First-principles data

tetragonal Pb3ZrTi2O9 (P4mm, No. 99), +3% uniaxial deformation along [110]
functional: PBE
me*: 0.91 m₀

rhombohedral Cu2PbSiO6 (R3, No. 146)
functional: PBEsol
magnetic moment: 0.2 μ_B/atom